Computed values

- MgZn₅S₅Se (P3m1, #156), P dopant on a Se site, 1 in 4: DFT (LDA) (remark: doubtful: the moment doesn't fit the electron count, so bands are partly filled on this k-mesh) net spin moment of the cell 0.556 μB, largest spin moment on one atom 0.110 μB
- CaRuB (P4/nmm, #129): DFT-PBEsol volume 20.8 Å³/atom
- VPdTe₄, Cr dopant on a vanadium site in a sheet, 1 in 6: DFT-HSE06 (remark: doubtful) work function 4.65 eV
- TaAu₅ (Amm2, #38): PET-OMAD-S (machine-learned potential) bulk modulus 180 GPa